Simulation summary

Be replacing Si (Be(Si)) in 3C-silicon carbide (3C polytype, charge -1, spin 1/2, about C3v symmetry, nucleus: Si with 4 C at 1.86 to 1.90 Å, 1.86 Å from the atom with the most spin, mean of 3 alike) was studied in DD-PBE0 on HSE06 geometries (remark: the isotropic part lacks core polarization), where its isotropic ²⁹Si hyperfine coupling a equals 23.7 MHz and its axial ²⁹Si hyperfine coupling b (A∥ = a + 2b) equals 0.60 MHz.
A pair made of Se on a lattice site and H in an interstitial position (Se(Si)–H(i)) in diamond cubic silicon (#227) (charge 0, spin 1/2, about C3v symmetry, nucleus: Si with 4 Si at 2.36 Å, 5.86 Å from the atom with the most spin, mean of 6 alike) was studied in PBEsol on HSE06 geometries (remark: the cell is far too small for this state; the isotropic part lacks core polarization), where its isotropic ²⁹Si hyperfine coupling a equals -14.4 MHz and its axial ²⁹Si hyperfine coupling b (A∥ = a + 2b) equals -0.45 MHz.